Computed values

Formula & Symmetry & Case & Functional & Remark & Result \\
\hline
amorphous In-Ga mixed oxide with a molar In-to-Ga ratio of 3:1 & - & Ga atom (bonded to 4 O at 1.80 to 1.89 Å), defect-free, quenched sample 5 & r2SCAN with semicore states & such values missed their lab check; a learned potential made the glass & nuclear quadrupole coupling constant C_Q of ⁷¹Ga 23.1 MHz \\
α-Al$_{2}$O$_{3}$ & R-3c & vanadium substitutional on aluminum, charge 0, spin 1, about C3 symmetry, nucleus: V with 6 O at 1.94 to 2.03 Å, part of the defect and with the most spin & PBEsol on HSE06 geometries & transition-metal guests' couplings missed their lab check; the orbital term is left out, and may be large & isotropic ⁵¹V hyperfine coupling constant -116 MHz; dipolar ⁵¹V hyperfine coupling T (A∥ = a$_{iso}$ + 2T) -35.9 MHz \\
the aqueous cleavage of the Hf-O bond of HfF3-OHf(OH)3 (a cluster model of HfO2) by HCl & - & 3 further explicit waters, etchant at 1 mol/L, its parts already together, a path on which the metal first binds the new group & ωB97M-V/SMD//B3LYP-D4 & this method missed its lab check; includes the metal's uptake of water; the metal may hold too few waters; forms with a further bridge, which can be much lower, were left out & electronic energy of the reactant complex relative to the isolated reactants -203.6 kJ mol⁻¹; electronic energy of transition state 1 (hafnium–chlorine bond formation) referenced to the infinitely separated reactants -177.8 kJ mol⁻¹; electronic energy ΔE of the intact-bond intermediate with a new non-aqua ligand on the metal, measured from the isolated reactants -231.4 kJ mol⁻¹; relative electronic energy of TS2 (Hf-O scission, separated reactants as zero) -164.3 kJ mol⁻¹; product complex (PC) electronic energy relative to infinitely separated reactants -181.5 kJ mol⁻¹ \\
amorphous Ga-Zn mixed oxide with a molar Ga-to-Zn ratio of 1:1 & - & Ga atom (bonded to 4 O; 3.62 Å from the defect) at an O vacancy (charge +2; the missing O was bonded to 1 Ga and 2 Zn; nearest metals Zn at 2.5 Å, Zn at 2.5 Å, Ga at 2.8 Å, Ga at 3.1 Å and Ga at 3.4 Å) & HSE06 on r2SCAN geometries & such values missed their lab check; a learned potential made the glass; includes a lasting rearrangement of the glass & nuclear quadrupole coupling constant C_Q of ⁷¹Ga -15.6 MHz \\
reconstructed a-SiO$_{2}$ surface with OH, where Cl has displaced OH at 0.7 per square nanometre & - & recoil ejection of Cl from the surface, kick along the outward normal to the Cl atom, which has 1 Cl-Si bond to the surface and lies 0.81 Å below the highest atom, 1.45 nm² cell at 0 K & r2SCAN molecular dynamics & not checked against measurements; a learned potential made the glass; from the kinematics of one elastic head-on hit from behind, so not a sputtering threshold & min. He ion impact energy for threshold recoil 17.0 eV; min. Ne ion impact energy for threshold recoil 6.70 eV; min. Ar ion impact energy for threshold recoil 6.22 eV; min. Kr ion impact energy for threshold recoil 7.41 eV; min. Xe ion impact energy for threshold recoil 9.25 eV; minimum electron kinetic energy needed to reach the recoil threshold 91.8 keV \\
4H-SiC & - & vanadium substitutional on silicon paired with hydrogen at an interstitial site, 4H polytype, charge +1, spin 1/2, on the quasi-cubic site of Si, about C1 symmetry & PBEsol on HSE06 geometries & - & sum of C atomic spin populations 0.09 electrons; sum of H atomic spin populations 0.03 electrons; sum of Si atomic spin populations 0.08 electrons; sum of V atomic spin populations 0.80 electrons \\
layered hexagonal GaN doped with 4.17 cat% Fe, held flat & - & stress-free, one quasi-random Ga46Fe2N48 cell & HSE06 on r2SCAN+rVV10 geometries & this method missed its lab check & calculated band gap (counting any defect levels) 2.72 eV \\
wurtzite GaN & - & Al$_{\mathrm{Ga}}$–Li$_{\mathrm{Ga}}$ pair, charge -1, spin 1/2, about C1 symmetry, nucleus: Al with 4 N at 1.83 to 1.92 Å, part of the defect, 3.87 Å from the atom with the most spin & HSE06 hybrid DFT & - & ²⁷Al C$_{Q}$ -6.32 MHz; asymmetry parameter of the electric-field-gradient (EFG) tensor 0.28; Voronoi spin population of the atom -0.001 electrons \\
Si-I & - & Au$_{\mathrm{Si}}$–B$_{\mathrm{Si}}$ pair, net spin 2 μB at charge 0 and 3 μB at charge -1 & DD-r2SCAN + one-dimensional multiphonon theory with HSE06 coupling & the spin is unsure; the pair isn't bound at some charges; from an extrapolated curve; other routes probably dominate; such values missed their lab check badly, and real capture can be far faster & direct nonradiative multiphonon hole capture cross section at T = 300 K, initial charge state -1 7.8e-21 cm² \\
interstitial H atom close to the interface of HfO$_{2}$/SiO$_{2}$ with Si$_{0.5}$Ge$_{0.5}$(001) pseudomorphically strained to Si & - & 1.3 Å into the amorphous SiO2 from interface 1, the upper (001) face of Si0.5Ge0.5 against SiO2, bonded to 1 Si at charge +1, bonded to 1 Si at charge -1 & HSE06 hybrid DFT & one site in one model; its rebonding leaves an atom further out short of a bond & net spin moment of the cell at charge +1 0.00 μ_B; length of the shortest bond formed by the H atom, with Si, charge state +1 1.472 angstrom; IAO charge of the H atom, charge state +1 -0.14 e \\
gaseous SnMeCl2 & - & name: dichloro(methyl)tin & binary-encounter-Bethe (BEB) theory on G0W0 levels//ωB97X-D3(BJ) & not checked against measurements & E(σ$_{max}$) for electron-impact ionization 64 eV \\
Si–N bond cleavage by aqueous H$_{2}$F$_{3}$⁻ in the silicon nitride cluster model Si(NH$_{2}$)(OH)$_{2}$-N(SiH$_{3}$)$_{2}$ & - & 3 further explicit waters, etchant at 1 mol/L, associative path & LC-ωPBE-D3(BJ)/SMD//B3LYP-D4 & this method missed its lab check; probably overstates the barrier, as another protonated group would leave first; ωB97M-V's Si-N barriers are far below those from measured etch rates & free energy of activation ΔG$_{act}$ (25 °C, max. rise from reactants or any prior minimum, even off-path) 31.6 kJ mol⁻¹; base-10 logarithm of the per-bond Eyring rate in s⁻¹ at 25 °C and an etchant concentration of 1 mol L⁻¹ 7.3 \\
AlEt3 adsorbed on bare AlN(10-10) & - & coverage 1.08 per nm², intact & RPBE-D3//r2SCAN+rVV10 & not checked against measurements; partly dissociated, with a bond stretched by over 18%; counts from the monomer, though the vapour can be largely dimers; at best metastable, as a reacted form is lower in r2SCAN+rVV10 & binding energy to the surface (negative if bound) -3.19 eV \\
isolated slab with 5 metal-atom layers built from bulk non-polar Pbcn Hf$_{0.5}$Zr$_{0.5}$O$_{2}$ in the (111) orientation & - & indexed on a 4.9 × 5.7 × 5.2 Å cell, Hf and Zr in alternate planes, with 2 × (O replaced by NH) on each face per 48 Å² cell & r2SCAN+rVV10 & the same calculation in HSE06 missed its lab check; it may have no barrier to the lower form; sensitive to the arrangement of H; only metastable; the k-mesh can miss a band edge & ionisation energy from the bulk band edge (face with the higher vacuum level) 7.13 eV; ionisation energy from the bulk band edge (face with the lower vacuum level) 7.00 eV \\
Hf$_{0.5}$Zr$_{0.5}$O$_{2}$(001) thin-film capacitor (polar Pca21 phase, VO$_{2}$-terminated SrVO$_{3}$(001) electrodes, short-circuited) & - & 8 cation planes thick, ordered alloy, cubic perovskite SrVO3 strained to fit the film, abrupt single-domain model, polarization counted from cubic fluorite & PBEsol on r2SCAN+rVV10 geometries & the same calculation in r2SCAN+rVV10 missed its lab check; the electrode is strained by up to 6.8%; an electrode reconstructed; sensitive to spin; includes any change in the interface's bonding & change in the interfacial barrier E$_{C}$ − E$_{F}$ on ferroelectric switching (P away from minus toward the electrode) -0.35 eV \\
Al(CH3CH(CH2)CH3)3 adsorbed on Al-terminated θ-CuAl2(001) precovered with 2.7 (Cp) per nm² & - & 1.83 nm² cell & rev-vdW-DF2 & - & net charge of the adsorbed species by Bader analysis -0.02 e; work function shift upon adsorption 0.36 eV; upper end of the adsorbate's harmonic vibrational spectrum 3023 cm^-1 \\